First-principles data

Calculations on GdRbTe2 [R-3m] with r2SCAN+rVV10 yield a mean energy of the filled tellurium 5s states measured from the valence band edge of -9.94 eV, a 5p-projected electron count per Te site in the occupied bands of 4.8 and a mean energy of the filled tellurium 5p states measured from the valence band edge of -1.56 eV. With r²SCAN, we obtain for Pd5Cu4Ag [P4/mmm] a volume-normalized absorption cross section of a small nanosphere in water (400–700 nm) of 20 μm²/μm³ and a volume-normalized absorption cross section of a small nanosphere in water (700–1350 nm) of 5.3 μm²/μm³. With r²SCAN, we obtain for Zn3Cu4MgSr2 [P-4m2] a reflectance at a wavelength of 450 nm of 71 %, a reflectance at a wavelength of 550 nm of 80 %, a reflectance at a wavelength of 633 nm of 82 % and a reflectance at a wavelength of 650 nm of 81 %. With r²SCAN, we obtain for In3Au2Ba3 [Cmcm] a wavelength of the dip in R(λ) of 510 nm and a reflectance at the dip of 43 %. Calculations on InHgF6 [P-1] with r²SCAN yield a density-of-states mass of conduction electrons of 17 m_e, a N_c at 300 K of 1.7e+21 cm⁻³, an energy offset of the next same-spin conduction band of 3.00 eV, an effective mass of a hole (m*_h) of 4.0 m_e, a hole DOS effective mass of 4.9 m_e and a hole effective density of states (Nv) at 300 K of 2.8e+20 cm⁻³. With r²SCAN, we obtain for Mg5Y2Ca [I4/mmm] a net magnetic moment μ of 0.00 μB per atom. With r²SCAN, we obtain for InCuZr2 [I4/mmm] a 4d-projected electron count per Zr site in the occupied bands of 3.1, a DOS-weighted average of E − E_F over occupied Zr 4d states of -1.52 eV, a 3d-projected electron count per Cu site in the occupied bands of 9.7, a DOS-weighted average of E − E_F over occupied Cu 3d states of -3.44 eV, a 5s-projected electron count per In site in the occupied bands of 1.1 and a DOS-weighted average of E − E_F over occupied In 5s states of -6.36 eV. Calculations on Ir2Zr2SbAs [Pm] with r²SCAN yield a 5p-projected electron count per Sb site in the occupied bands of 3.5, a mean energy of the filled antimony 5p states measured from the valence band edge of -3.59 eV, a 4s-projected electron count per As site in the occupied bands of 1.6, a mean energy of the filled arsenic 4s states measured from the valence band edge of -11.47 eV, a 4p-projected electron count per As site in the occupied bands of 3.7 and a mean energy of the filled arsenic 4p states measured from the valence band edge of -3.64 eV.